Computed values

1. Ge2TiV2W (P4mm, tetragonal): PET-MAD-S 1.6 (machine-learned potential) (remark: doubtful: the cell is unstable against strain in DFT) bulk modulus 180 GPa
2. AlCo4Ga2Ge (Pmmm, orthorhombic): DFT-PBEsol calculated band gap 0.00 eV
3. CrRh4 (I4/m, tetragonal), +0.5% uniaxial strain along [100]: PBEsol+DMFT largest lasting moment of a d shell in the paramagnet 1.874 μB, largest instantaneous moment of a d shell 2.776 μB, mass enhancement of the quasiparticles 2.148
4. CuZnZr2 (P4/mmm, tetragonal): DFT-PBEsol lowest optical phonon at the zone centre (negative if imaginary) 118.0 cm⁻¹